DFT results

DFT-r2SCAN run on Cr3V2S6Cl2 in P-3m1 (remark: the magnetic order is undecided) finished: magnetic moment = 0.0 μB per atom
DFT-r2SCAN run on V3CN in Cmcm finished: magnetic moment = 0.0 μB per atom
DFT-PBE run on Ca3PtO in Pm-3m finished: magnetic moment = 0.0 μB per atom
DFT-PBE run on K2NaFeF6 in Fm-3m finished: magnetic moment = 0.0 μB per atom
DFT-PBEsol run on Dy2SiTe in C2/m (remark: 4f moments left out) finished: magnetic moment = 0.0 μB per atom
DFT-r2SCAN run on Au2SnBi in P-6m2 finished: magnetic moment = 0.0 μB per atom
r2SCANh run on CaFe2O4-type NaV2O4 finished: magnetic moment = 0.0 μB per atom
DFT-r2SCAN run on Eu2BeH6 in C2 finished: magnetic moment = 1.6 μB per atom
r2SCAN0 run on BeSiO3 in Aem2 finished: magnetic moment = 0.0 μB per atom
DFT-r2SCAN run on LiGdMg4Cu2 in Immm (remark: the magnetic order is undecided) finished: magnetic moment = 0.0 μB per atom
DFT-r2SCAN run on UPtAs in P63mc finished: magnetic moment = 1.0 μB per atom
r2SCAN+U run on K3Mo5O15 in P4/mbm (remark: the magnetic order is undecided) finished: magnetic moment = 0.1 μB per atom